Calculated properties

O13 Re2 Sb4 [P2$_1$/c, No. 14] | r2SCAN | clamped-ion dielectric permittivity ε(∞) 4.02